First-principles data

crystal  symmetry  functional  net magnetic moment [μB per atom]
GeSb4Te6I2  C2221  DFT-r2SCAN  0.00